PbHfO3 (P63/mmc) / DFT-r2SCAN / crystal density: 9.916 g/cm³ / mean distance to the closest neighbouring atom: 2.153 Å / a-axis lattice constant: 5.883 Å / unit-cell parameter c: 14.54 Å / first-shell ⟨d⟩ at the Pb site: 2.866 Å
Cl3 Co1 Cu1 I1 (P1, No. 1) / DFT-PBEsol / crystal density: 3.642 g/cm³ / mean distance to the closest neighbouring atom: 2.243 Å / a-axis lattice constant: 5.579 Å / length of lattice vector b: 5.795 Å / unit-cell parameter c: 6.244 Å / average of the 3 shortest interatomic distances from the Co site: 2.181 Å
CaAg2Al (P63/mmc) / DFT-r2SCAN / crystal density: 5.479 g/cm³ / mean distance to the closest neighbouring atom: 2.796 Å / a-axis lattice constant: 4.554 Å / unit-cell parameter c: 9.542 Å / average of the 10 shortest interatomic distances from the Ag site: 2.945 Å
Mg2 Pt9 Ru1 (P4/mmm, No. 123) / DFT-r2SCAN / crystal density: 17.51 g/cm³ / mean distance to the closest neighbouring atom: 2.753 Å / a-axis lattice constant: 3.914 Å / unit-cell parameter c: 11.79 Å / average of the 12 shortest interatomic distances from the Ru site: 2.754 Å
Ag1 Cu4 Pd1 (F-43m, No. 216) / DFT-r2SCAN / crystal density: 9.886 g/cm³ / mean distance to the closest neighbouring atom: 2.542 Å / a-axis lattice constant: 6.802 Å / average of the 16 shortest interatomic distances from the Ag site: 2.852 Å
Br2 Cl1 H1 K4 (P2/m, No. 10) / DFT-PBEsol / crystal density: 2.346 g/cm³ / mean distance to the closest neighbouring atom: 3.083 Å / a-axis lattice constant: 7.693 Å / length of lattice vector b: 4.445 Å / unit-cell parameter c: 7.733 Å / cell angle beta (conventional cell): 109.3 deg
Ag2 Ga1 Mn1 Se4 (Aem2, No. 39) / DFT-PBEsol / crystal density: 5.643 g/cm³ / mean distance to the closest neighbouring atom: 2.447 Å / a-axis lattice constant: 8.189 Å / length of lattice vector b: 8.241 Å / unit-cell parameter c: 11.45 Å
As2 Fe1 Li4 (Immm, No. 71) / DFT-PBEsol / crystal density: 2.483 g/cm³ / mean distance to the closest neighbouring atom: 2.429 Å / a-axis lattice constant: 4.081 Å / length of lattice vector b: 6.951 Å / unit-cell parameter c: 11.01 Å / first-shell ⟨d⟩ at the As site: 2.252 Å
Ga3 Ir3 Nb1 Ta2 (Amm2, No. 38) / DFT-r2SCAN / crystal density: 14.79 g/cm³ / mean distance to the closest neighbouring atom: 2.658 Å / a-axis lattice constant: 2.922 Å / length of lattice vector b: 12.85 Å / unit-cell parameter c: 7.415 Å / average of the 12 shortest interatomic distances from the Ga site: 2.812 Å
MgLaYAl (P42/mmc) / DFT-r2SCAN / crystal density: 4.255 g/cm³ / mean distance to the closest neighbouring atom: 3.283 Å
In1 Ni3 Sc4 (R-3m, No. 166) / DFT-r2SCAN / crystal density: 5.657 g/cm³ / mean distance to the closest neighbouring atom: 2.705 Å / a-axis lattice constant: 4.608 Å / unit-cell parameter c: 22.55 Å / first-shell ⟨d⟩ at the Ni site: 2.950 Å
Ti (Fd-3m, No. 227) / DFT-r2SCAN / crystal density: 4.378 g/cm³ / mean distance to the closest neighbouring atom: 2.835 Å / a-axis lattice constant: 7.581 Å / first-shell ⟨d⟩ at the Ti site: 2.965 Å; vs experiment: Ti (hexagonal, P63/mmc): density 4.54 g/cm³